Computed values

compound; space group; case; theory; lowest zone-centre optic mode frequency (negative when imaginary) [cm-1]
Te₂As₂S; R3̄m; 1 GPa; r2SCAN+D3(BJ); 49.90